First-principles data

Q: What does transition-state theory with Eckart tunneling on PBE0-D3(BJ)//ωB97X-D3(BJ) give for the homogeneous gas-phase protolytic reaction between AlF₃ and HCOOH producing Al(HCOO)F₂ and HF (remark: the same calculation in ωB97M-V missed its lab check on rates; overstated, as the saddle lies below the reactants; the pair may be trapped as a complex)?
A: The common logarithm of the high-pressure limiting rate coefficient in cm³ molecule⁻¹ s⁻¹ at 100 °C is -9.4, the common logarithm of the high-pressure limiting rate coefficient in cm³ molecule⁻¹ s⁻¹ at 200 °C is -9.6, the common logarithm of the high-pressure limiting rate coefficient in cm³ molecule⁻¹ s⁻¹ at 300 °C is -10.1 and the common logarithm of the high-pressure limiting rate coefficient in cm³ molecule⁻¹ s⁻¹ at 400 °C is -10.6.

Q: What does PBEsol ΔSCF on r2SCAN+rVV10 geometries give for a C atom (in C2H5; bonded to 3 H and C) of reacted ZnEt2 (split into C2H5Zn (on Ge) and C2H5 (on Si)) on (2×1)-reconstructed Si₀.₅Ge₀.₅(100) with each dimer atom capped by a single H (coverage = 0.82/nm2) (remark: not checked against measurements; one random arrangement of the alloy; other products may be lower)?
A: The core-level C 1s binding-energy shift (relative to C bonded to 3 H and C in gaseous ZnEt2) is -0.72 eV.